Calculated properties

At the HSE level, hexagonal W4TiC5 (P-6m2) shows a net magnetic moment of 0.1 μB/atom.